Calculated properties

Calculations on Fe3Co2As4 (iron cobalt arsenide) in P4_2/m, tetragonal with r2SCAN yield an incompressibility of 87 GPa. Calculations on Ce3ThO8 (cerium thorium oxide) in Pm-3m, cubic with r2SCAN yield an incompressibility of 192 GPa. With r2SCAN, we obtain for KBa3BiTe2 (potassium barium bismuth telluride) in Cc, monoclinic an incompressibility of 25 GPa. Calculations on the Co-Pt compound Co8Pt3 in C2/m, monoclinic with r2SCAN yield an incompressibility of 218 GPa. With r2SCAN+rVV10, we obtain for Cd14SnSe16 in Pma2 an incompressibility of 45 GPa. Calculations on KGa2RuO6 in Cmcm with r2SCAN+rVV10 yield an incompressibility of 68 GPa. With r2SCAN+rVV10, we obtain for KY3Te4 (potassium yttrium telluride) in R-3m, rhombohedral an incompressibility of 44 GPa. Calculations on Al1 As2 S5 Tl1 in P1, triclinic with r2SCAN yield an incompressibility of 18 GPa. With r2SCAN, we obtain for C3 Cr2 N6 in R-3c, rhombohedral an incompressibility of 107 GPa. Calculations on ScIrTe4 (scandium iridium telluride) in P2/m, monoclinic with r2SCAN+D4 yield an incompressibility of 36 GPa. Calculations on the Ir-Cd-Sn compound Ir3CdSn4 in Pmn2_1, orthorhombic with LDA yield an incompressibility of 135 GPa. With r2SCAN+rVV10, we obtain for Mg17OsS18 (magnesium osmium sulfide) in P4/mmm, tetragonal an incompressibility of 85 GPa. Calculations on the Ta-Fe-Al compound TaFeAl in Cmcm, orthorhombic with r2SCAN yield an incompressibility of 174 GPa. With PBEsol, we obtain for Sc3Rh4Hg2H (scandium rhodium mercury hydride) in I4/mmm, tetragonal an incompressibility of 124 GPa. With r2SCAN, we obtain for W2NiPt3 in P21/m an incompressibility of 301 GPa. With r2SCAN, we obtain for As3 In1 O9 in Pna2_1, orthorhombic an incompressibility of 33 GPa. With PBEsol, we obtain for Ti8Pt8InSi7 in F-43m an incompressibility of 174 GPa. With r2SCAN+rVV10, we obtain for Mg3In6Te8 (magnesium indium telluride) in P-3m1, trigonal an incompressibility of 35 GPa. Calculations on CsMn2Se3 (cesium manganese selenide) in Cmcm, orthorhombic with r2SCAN+rVV10 yield an incompressibility of 21 GPa. With r2SCAN, we obtain for the Mn-Ir-Pt-Ga compound MnIr3PtGa3 in I4_1/amd, tetragonal an incompressibility of 227 GPa. With r2SCAN, we obtain for the Ni-Pt compound Ni2Pt in Immm, orthorhombic an incompressibility of 228 GPa. With r2SCAN, we obtain for Al2 B2 Ba1 O7 in P2_1/m, monoclinic an incompressibility of 54 GPa. Calculations on Pr3Cu3Sb4 (praseodymium copper antimonide) in I-43d, cubic with r2SCAN yield an incompressibility of 77 GPa. With r2SCAN, we obtain for Y7InN7 (yttrium indium nitride) in P4/mmm, tetragonal an incompressibility of 128 GPa.